Calculated properties

When the reaction O-[C3H9Si]* + Hf(NO3)4 → O-Hf(NO3)3* + [C3H9Si]NO3 at a full inhibitor layer of (dimethylamino)trimethylsilane (bound by SiMe3(NMe2) + H* → SiC3H9* + C2H7N; 2.5 per nm²) on OH-terminated amorphous HfO₂ (6.7 OH nm⁻²) (simulation cell cross-section 1.19 nm²) is calculated with r²SCAN+rVV10 (remark: not checked against measurements; one patch of a glass that a learned potential made), the transition-state energy referenced to the reactants at infinite separation is 1.19 eV, the ΔE‡ (from the adsorbed state) is 1.87 eV, the E(adsorbed products) − E(separated reactants) is -0.12 eV and the ΔEr for non-interacting reactants going to non-interacting products is -0.70 eV.
We ran r²SCAN+rVV10 on Mo(CO)6 adsorbed on a full inhibitor layer of pyridine (bound by pyridine → C5H4N* + ½ H2; 4.5 per nm²), less one molecule per cell, on bare TiN(100) slab (simulation cell cross-section 1.78 nm²) (remark: not checked against measurements; its electronic state is in doubt) and found that its energy change on adsorption of the intact molecule (negative if bound) is -0.52 eV.
We ran ωB97M-V//r²SCAN+rVV10 on the reaction O-H* + Ru(tmm)(CO)3 → O-Ru(CO)3(tmm·H)* (Ru(tmm)(CO)3 = tricarbonyl(trimethylenemethane)ruthenium) at a full inhibitor layer of phenylphosphonic acid (bound by PhPO3H2 + OH* → PC6H6O3* + H2O; 3.4 per nm²), less one molecule per cell, on OH-terminated amorphous SiO₂ (4.1 OH nm⁻²) (simulation cell cross-section 1.45 nm²) (remark: not checked against measurements; one patch of a glass that a learned potential made; the slab has a lower form) and found that its transition-state energy referenced to the reactants at infinite separation is 0.71 eV, its ΔE‡ (from the adsorbed state) is 1.58 eV, its shift of the transition-state energy by the inhibitor, inhibited less uninhibited surface, each at its best site is 0.58 eV and its E(adsorbed products) − E(separated reactants) is -0.32 eV.
When the reaction Hf(NMe2)4 → C8H23HfN4* + H* (by C-H scission; Hf(NMe2)4 = tetrakis(dimethylamido)hafnium) at a full inhibitor layer of butanethiol (bound by BuSH → C4H9S* + ½ H2; 6.1 per nm²) on W (110), bare (supercell area 1.48 nm², p_gas = 10 Pa) is calculated with transition-state theory on r²SCAN+rVV10 (remark: not checked against measurements; from a constrained structure, not a true saddle; with estimated vibrations), the kB T² d ln k/dT for the reaction from the adsorbed state at 250 °C is 6.94 eV, the log10 of the prefactor of the reaction from the adsorbed state in s⁻¹ at 250 °C is 8.5, the log10[k(250 °C)/s⁻¹] for the adsorbed precursor state reacting is -58.4 and the log10 of the fraction of impinging molecules that react at 250 °C is -73.9.